Simulation summary

Task: estimate the HSE06 result for a sulfur substitutional on oxygen next to a strontium substitutional on hafnium (S_{O}–Sr_{Hf}) in monoclinic HfO2 (P2_1/c) (ground-state structure at each charge state q) (remark: not checked against measurements).
Answer: lowest principal value of the elastic dipole (positive if it expands the crystal) (charge -2, Fermi level at the valence band top) 8.9 eV, middle principal value of the elastic dipole (positive if it expands the crystal) (charge -2, Fermi level at the valence band top) 29.3 eV and highest principal value of the elastic dipole (positive if it expands the crystal) (charge -2, Fermi level at the valence band top) 40.7 eV